Simulation summary

GGA-PBEsol run on BaRh2 (Fd-3m), on the lattice of SrRh2 finished: mean density of states in a window of roughly ±0.2 eV centred on E_F = 1.231 states/eV per atom, direction-averaged ω_p = 3.969 eV, (ρλ)_avg over directions = 9.214 10⁻¹⁶ Ω m²
DFT-LDA run on fluorite-type PtAl2 (Fm-3m), at 4.5 GPa finished: mean density of states in a window of roughly ±0.2 eV centred on E_F = 0.380 states/eV per atom, average electron speed at the Fermi level = 10.07 10⁵ m/s
GGA-PBE run on AlB2-type NbB2 finished: mean density of states in a window of roughly ±0.2 eV centred on E_F = 0.355 states/eV per atom, average electron speed at the Fermi level = 8.007 10⁵ m/s
GGA-PBE run on Zr2Ni (I4/mcm), pressure: 6 GPa finished: mean density of states in a window of roughly ±0.2 eV centred on E_F = 1.026 states/eV per atom
GGA-PBEsol run on Nb2CIn MAX phase finished: mean density of states in a window of roughly ±0.2 eV centred on E_F = 0.435 states/eV per atom
WC run on W2CSi (P-6m2) finished: mean density of states in a window of roughly ±0.2 eV centred on E_F = 0.323 states/eV per atom, average electron speed at the Fermi level = 4.887 10⁵ m/s
PW91 run on D022 TiAl3 (I4/mmm), +1% uniaxial strain along [110] finished: mean density of states in a window of roughly ±0.2 eV centred on E_F = 0.455 states/eV per atom, average electron speed at the Fermi level = 4.457 10⁵ m/s
r²SCAN run on TiMo3 (Cmmm) finished: mean density of states in a window of roughly ±0.2 eV centred on E_F = 0.838 states/eV per atom, average electron speed at the Fermi level = 4.629 10⁵ m/s, VRH shear modulus G = 96.69 GPa, E_Hill = 253.7 GPa, direction-averaged ω_p = 6.563 eV, (ρλ)_avg over directions = 7.134 10⁻¹⁶ Ω m²
GGA-PBE run on HfZrAlN3 (I4mm) finished: mean density of states in a window of roughly ±0.2 eV centred on E_F = 0.189 states/eV per atom
GGA-PBEsol run on bcc Na, pressure: 2 GPa finished: mean density of states in a window of roughly ±0.2 eV centred on E_F = 0.415 states/eV per atom, average electron speed at the Fermi level = 11.10 10⁵ m/s, VRH shear modulus G = 4.01 GPa, E_Hill = 11.02 GPa, single-crystal elastic constant C11 = 16.12 GPa, single-crystal elastic constant C12 = 13.87 GPa; vs lab value: Na (Im-3m) at ambient pressure: C11 = 7 GPa (single crystal, 300 K); Na (bcc, Im-3m) at ambient pressure: shear modulus = 2.53 GPa (298 K), Young's modulus = 6.8 GPa (298 K), C12 = 6.1 GPa (single crystal, 298 K)
DFT-LDA run on Ta2Si (P-3m1) finished: mean density of states in a window of roughly ±0.2 eV centred on E_F = 0.430 states/eV per atom, average electron speed at the Fermi level = 4.807 10⁵ m/s
LDA (VWN) run on Pt (Fm-3m) finished: mean density of states in a window of roughly ±0.2 eV centred on E_F = 1.785 states/eV per atom, average electron speed at the Fermi level = 4.321 10⁵ m/s, direction-averaged ω_p = 8.908 eV, (ρλ)_avg over directions = 3.446 10⁻¹⁶ Ω m²; vs lab value: plasma energy = 6.6 eV (300 K, infrared Drude fit)
GGA-PBE run on gamma TiAl, [110] axis strained uniaxially by -2.4% finished: mean density of states in a window of roughly ±0.2 eV centred on E_F = 0.902 states/eV per atom, average electron speed at the Fermi level = 3.734 10⁵ m/s
r²SCAN run on NiAs-type CoAs finished: mean density of states in a window of roughly ±0.2 eV centred on E_F = 0.568 states/eV per atom, average electron speed at the Fermi level = 5.107 10⁵ m/s, direction-averaged ω_p = 5.891 eV, free-carrier plasma energy in the ab plane = 6.122 eV, Drude plasma energy ħω_p along the c axis = 5.399 eV, (ρλ)_avg over directions = 8.188 10⁻¹⁶ Ω m²
GGA-PBEsol run on ε-TiH2 (I4/mmm), pressure: 9 GPa finished: mean density of states in a window of roughly ±0.2 eV centred on E_F = 0.308 states/eV per atom, VRH shear modulus G = 36.14 GPa, E_Hill = 101.8 GPa, single-crystal elastic constant C11 = 297.2 GPa, single-crystal elastic constant C12 = 131.9 GPa, single-crystal elastic constant C13 = 153.7 GPa
WC run on diamond-cubic Ge finished: mean density of states in a window of roughly ±0.2 eV centred on E_F = 0.020 states/eV per atom
r²SCAN run on C15 ZrZn2 (Fd-3m) finished: mean density of states in a window of roughly ±0.2 eV centred on E_F = 1.208 states/eV per atom
WC run on B2 RhAl (Pm-3m), [111] axis strained uniaxially by -0.5% finished: mean density of states in a window of roughly ±0.2 eV centred on E_F = 0.268 states/eV per atom, average electron speed at the Fermi level = 5.172 10⁵ m/s, strain energy per atom = 0.284 meV atom⁻¹, σ_uniaxial (tensile > 0) = -1.528 GPa
revTPSS run on TiNi2Ga (Fm-3m), on the lattice of TiNi2Sn finished: mean density of states in a window of roughly ±0.2 eV centred on E_F = 0.894 states/eV per atom, average electron speed at the Fermi level = 2.751 10⁵ m/s, maximum local spin moment = 0.000 μB
DFT-LDA run on hcp La (P6_3/mmc) (remark: doubtful) finished: mean density of states in a window of roughly ±0.2 eV centred on E_F = 1.759 states/eV per atom
GGA-PBE run on B2 InRh finished: mean density of states in a window of roughly ±0.2 eV centred on E_F = 0.597 states/eV per atom, average electron speed at the Fermi level = 3.887 10⁵ m/s
GGA-PBEsol run on Nb3ZrN4 (P-6m2) finished: mean density of states in a window of roughly ±0.2 eV centred on E_F = 0.216 states/eV per atom, VRH shear modulus G = 197.7 GPa, E_Hill = 491.7 GPa, single-crystal elastic constant C11 = 591.0 GPa, single-crystal elastic constant C12 = 195.2 GPa, single-crystal elastic constant C13 = 163.9 GPa
GGA-PBEsol run on NbO (Pm-3m) finished: mean density of states in a window of roughly ±0.2 eV centred on E_F = 0.370 states/eV per atom, VRH shear modulus G = 156.4 GPa, E_Hill = 392.4 GPa, single-crystal elastic constant C11 = 577.5 GPa, single-crystal elastic constant C12 = 110.6 GPa, single-crystal elastic constant C44 = 119.0 GPa
GGA-PBEsol run on B2 YRh (Pm-3m) (remark: doubtful) finished: mean density of states in a window of roughly ±0.2 eV centred on E_F = 0.357 states/eV per atom, average electron speed at the Fermi level = 3.721 10⁵ m/s
GGA-PBEsol run on ScPt2Ga (Fm-3m) finished: mean density of states in a window of roughly ±0.2 eV centred on E_F = 0.443 states/eV per atom, average electron speed at the Fermi level = 7.047 10⁵ m/s
GGA-PBEsol run on diamond cubic Sn finished: mean density of states in a window of roughly ±0.2 eV centred on E_F = 0.071 states/eV per atom, VRH shear modulus G = 21.61 GPa, E_Hill = 55.32 GPa, single-crystal elastic constant C11 = 62.14 GPa, single-crystal elastic constant C12 = 31.79 GPa, single-crystal elastic constant C44 = 27.39 GPa; vs lab value: C11 = 69 GPa (cubic, single crystal), C12 = 29.3 GPa (gray tin), C44 = 36.2 GPa (gray tin); Sn (I41/amd): shear modulus = 18 GPa (cast), Young's modulus = 55 GPa (polycrystal, rolled)
LAK run on HgZnAs (F-43m) finished: mean density of states in a window of roughly ±0.2 eV centred on E_F = 0.550 states/eV per atom, average electron speed at the Fermi level = 7.084 10⁵ m/s
WC run on CaSi2 (I41/amd) finished: mean density of states in a window of roughly ±0.2 eV centred on E_F = 0.262 states/eV per atom
r²SCAN run on Ni2Al3 (P-3m1), same cell size and shape as Pt2Al3 finished: mean density of states in a window of roughly ±0.2 eV centred on E_F = 0.266 states/eV per atom, direction-averaged ω_p = 4.925 eV, free-carrier plasma energy in the ab plane = 5.315 eV, Drude plasma energy ħω_p along the c axis = 4.034 eV, (ρλ)_avg over directions = 16.05 10⁻¹⁶ Ω m², product of resistivity and electron mean free path in the ab plane = 13.74 10⁻¹⁶ Ω m²
DFT-LDA run on ZrNb2C (P63/mmc) finished: mean density of states in a window of roughly ±0.2 eV centred on E_F = 0.982 states/eV per atom
GGA-PBEsol run on CuAl2 (P-3m1), same cell size and shape as NiAl2 finished: mean density of states in a window of roughly ±0.2 eV centred on E_F = 0.259 states/eV per atom, direction-averaged ω_p = 7.658 eV, free-carrier plasma energy in the ab plane = 8.361 eV, Drude plasma energy ħω_p along the c axis = 6.008 eV, (ρλ)_avg over directions = 9.784 10⁻¹⁶ Ω m², product of resistivity and electron mean free path in the ab plane = 8.626 10⁻¹⁶ Ω m²
DFT-LDA run on TiTaN (P3m1) finished: mean density of states in a window of roughly ±0.2 eV centred on E_F = 0.272 states/eV per atom, average electron speed at the Fermi level = 3.677 10⁵ m/s